Computed values

| Compound | Symmetry | Case | Method | Result |
|---|---|---|---|---|
| SrAu4Sb (strontium gold antimonide) | F-43m, No. 216 | Sb_Au^× defect, 24-atom cell, from the pure elements | DFT (PBEsol) | formation energy 0.39 eV |
| MoAl | Fd-3m | (110) surface, 8.7 Å film | EAM (force field) | surface energy 1.37 J/m2 |